Computed values

- 4-layer WSe2 nanosheet with AbA–BcB–AbA–BcB interlayer registry, site letters run upward, cations lowercase and anions uppercase, doped between two symmetric gate electrodes, Fermi statistics at 300 K, nuclei fixed: rev-vdW-DF2 with spin-orbit coupling (remark: not checked against measurements) fraction of the added charge held by layer 1 from the bottom with the stack doped to 0.3×10¹³ electrons per cm² 0.17, fraction of the added charge held by layer 2 from the bottom with the stack doped to 0.3×10¹³ electrons per cm² 0.29, fraction of the added charge held by layer 3 from the bottom with the stack doped to 0.3×10¹³ electrons per cm² 0.40, fraction of the added charge held by layer 4 from the bottom with the stack doped to 0.3×10¹³ electrons per cm² 0.15, fraction of the added charge held by layer 1 from the bottom with the stack doped to 1×10¹³ electrons per cm² 0.19, fraction of the added charge held by layer 2 from the bottom with the stack doped to 1×10¹³ electrons per cm² 0.28
- 0°-aligned heterobilayer with a MoS2 bottom layer, a WS2 top layer and the stacking sequence AbA BcB, bottom-up stacking notation, uppercase anions, strained into a commensurate 1×1 cell, clamped-ion calculation with symmetric dual-gate doping and 300 K carriers: DFT-LDA (remark: not checked against measurements) fraction of the added charge held by layer 1 from the bottom with the stack doped to 0.3×10¹³ electrons per cm² 0.82, fraction of the added charge held by layer 2 from the bottom with the stack doped to 0.3×10¹³ electrons per cm² 0.18, fraction of the added charge held by layer 1 from the bottom with the stack doped to 1×10¹³ electrons per cm² 0.80, fraction of the added charge held by layer 2 from the bottom with the stack doped to 1×10¹³ electrons per cm² 0.20, fraction of the added charge held by layer 1 from the bottom with the stack doped to 3×10¹³ electrons per cm² 0.76, fraction of the added charge held by layer 2 from the bottom with the stack doped to 3×10¹³ electrons per cm² 0.24
- a bilayer of α-In2Se3 (fourfold side down) on α-In2Se3 (fourfold side up) in AcBbA BcCaB stacking, sites lettered from the bottom, anions in capitals, doped by two symmetric gates, carriers at 300 K, atoms held fixed: DFT-LDA (remark: not checked against measurements) fraction of the added charge held by layer 1 from the bottom with the stack doped to 0.3×10¹³ electrons per cm² 0.48, fraction of the added charge held by layer 2 from the bottom with the stack doped to 0.3×10¹³ electrons per cm² 0.52, fraction of the added charge held by layer 1 from the bottom with the stack doped to 1×10¹³ electrons per cm² 0.48, fraction of the added charge held by layer 2 from the bottom with the stack doped to 1×10¹³ electrons per cm² 0.52, fraction of the added charge held by layer 1 from the bottom with the stack doped to 3×10¹³ electrons per cm² 0.49, fraction of the added charge held by layer 2 from the bottom with the stack doped to 3×10¹³ electrons per cm² 0.51
- a bilayer of α-In2Se3-type In2S3 (fourfold side down) on α-In2Se3-type In2S3 (fourfold side up) in AcBbA BcCaB stacking, sites lettered from the bottom, anions in capitals, doped by two symmetric gates, carriers at 300 K, atoms held fixed: r2SCAN+rVV10 (remark: not checked against measurements) fraction of the added charge held by layer 1 from the bottom with the stack doped to 0.3×10¹³ electrons per cm² 0.47, fraction of the added charge held by layer 2 from the bottom with the stack doped to 0.3×10¹³ electrons per cm² 0.53, fraction of the added charge held by layer 1 from the bottom with the stack doped to 1×10¹³ electrons per cm² 0.48, fraction of the added charge held by layer 2 from the bottom with the stack doped to 1×10¹³ electrons per cm² 0.52, fraction of the added charge held by layer 1 from the bottom with the stack doped to 3×10¹³ electrons per cm² 0.48, fraction of the added charge held by layer 2 from the bottom with the stack doped to 3×10¹³ electrons per cm² 0.52